Sr2AgCu2V3O12 in I41/a by r2SCAN+U -> E(lowest collinear) − E(spin spiral) 0.0 meV per magnetic atom, spin-spiral rotation angle per unit length 0 ° per nm, angle away from parallel or antiparallel alignment for the spiral's nearest rotating spins 0.00 °